DFT results

| crystal | space group | functional | relative spectral weight of the magnetic ions at the poorer edge of that gap [%] |
|---|---|---|---|
| NiWO4 | P2/c | PBEsol+DMFT at 600 K | 12 |